rhombohedral F2 H1 Na1 in R-3m
functional: CAM-B3LYP
calculated band gap: 12.3 eV

hexagonal Mo1 Se8 W3 in P-6m2
functional: GFN1-xTB (tight binding)
remark: doubtful: it relaxed to a cell whose proportions differ from the given one's by over 8%
calculated band gap: 1.1 eV